Computed values

crystal & space group & case & functional & calculated bandgap energy [eV] \\
\hline
AgInSSe & R3m & (11-20) face, 5.8 Å thick film & DFT (LDA) & 0.0 \\
BaCd$_{2}$Sb$_{2}$ & P-3m1 & (10-11) face, 3.7 Å thick film & DFT (LDA) & 0.7 \\